Computed values

Task: estimate the r2SCAN result for the neutral Al vacancy (V$_{Al}$) (site 3 of 5) in Zn$_{3}$GaAl$_{12}$ (P4/mmm) (32-atom simulation cell, with respect to the elemental phases).
Answer: formation enthalpy 0.47 eV

Q: What does PBEsol give for a neutral Y self-interstitial (Y$_{i}$) in Mg$_{3}$Y$_{3}$PdCuGa (P3) (27-atom simulation cell, with respect to the elemental phases)?
A: The formation enthalpy is 3.26 eV.